Simulation summary

At the r2SCAN level, Ba2CeO6Sc [I4/m, No. 87] shows a volume of 15.7 Å³ per atom. According to r2SCAN, Cu4S9Tl2Y4 [C2/m, No. 12] has a volume of 21.4 Å³ per atom. At the r²SCAN+rVV10 level, Pa2PbSe6 [P-31m, No. 162] shows a volume of 31.1 Å³ per atom. According to r2SCAN, SeSiTi [P4/nmm, No. 129] has a volume of 17.5 Å³ per atom. At the r2SCAN level, Hf5CrRu4 [Pmma] shows a volume of 16.9 Å³ per atom. At the r2SCAN level, As6CoFe [C2/m, No. 12] shows a volume of 17.6 Å³ per atom. According to r²SCAN+rVV10, C20H10F2N2O2 [P2_1/c, No. 14] has a volume of 9.3 Å³ per atom. At the r2SCAN level, CoCu4S4 [I-42m, No. 121] shows a volume of 16.4 Å³ per atom. At the r2SCAN level, GeMgRu [P4/nmm, No. 129] shows a volume of 17.2 Å³ per atom. According to r2SCAN, Ir2La4Rh [C2/m, No. 12] has a volume of 28.6 Å³ per atom. According to r2SCAN, CoNbRu [C2/m, No. 12] has a volume of 14.0 Å³ per atom. According to r2SCAN, ordered W0.5Mo0.5B [Pmc2_1, No. 26] has a volume of 10.3 Å³ per atom. According to r2SCAN, CaLa3Ru [Pmmm] has a volume of 37.0 Å³ per atom. According to r2SCAN, Ta2TeO8 [C2/m] has a volume of 14.6 Å³ per atom. According to r2SCAN, Ag2Cr3NiSe8 [R-3m, No. 166] has a volume of 21.3 Å³ per atom. According to r2SCAN, PrMo6Se8 [R-3] has a volume of 21.1 Å³ per atom. At the r2SCAN level, MnPd5Au2 [I4/mmm] shows a volume of 15.5 Å³ per atom. According to r²SCAN+U, NaSrCeF6 [P3] has a volume of 13.9 Å³ per atom. According to r2SCAN, AgAl14Ga [Amm2, No. 38] has a volume of 16.1 Å³ per atom. According to r2SCAN, cubic inverse Heusler Mn2RhSn has a volume of 15.8 Å³ per atom. At the r2SCAN level, LaPd4S2 [P4_2/mnm, No. 136] shows a volume of 17.1 Å³ per atom. According to r2SCAN, ordered Ba1.5Sr0.5Mg [P4/mmm, No. 123] has a volume of 48.7 Å³ per atom. At the r2SCAN level, GaGePt2 [Pmmn, No. 59] shows a volume of 17.0 Å³ per atom. At the r²SCAN+rVV10 level, Ca2RhAl [R3m] shows a volume of 28.4 Å³ per atom. At the r²SCAN+U+rVV10 level, FeV16O41 [Pmm2] shows a volume of 12.1 Å³ per atom. According to r2SCAN, Ba3IrC4 [C2/m] has a volume of 21.9 Å³ per atom. According to r2SCAN, AgBaGa2Ge [Imm2, No. 44] has a volume of 22.7 Å³ per atom. At the r2SCAN level, Ag14GaMg [Amm2, No. 38] shows a volume of 17.3 Å³ per atom. According to r2SCAN, CrFe3Ta2 [R-3m, No. 166] has a volume of 13.4 Å³ per atom. At the r2SCAN level, Mn4MoZr [F-43m, No. 216] shows a volume of 15.2 Å³ per atom. At the r2SCAN level, Al4Ba3Zn4 [I-43m, No. 217] shows a volume of 25.2 Å³ per atom. According to r2SCAN, Hf5TaRu4 [P4/mmm] has a volume of 17.5 Å³ per atom.